In4GaP2As3 (space group Imm2) | PET-MAD-S 1.6 (machine-learned potential) | ΔE_f -0.38 eV atom⁻¹
Cd3ZnTe2Se2 (space group Cmm2, #35) | PET-OMAD-S (machine-learned potential) | ΔE_f -0.47 eV atom⁻¹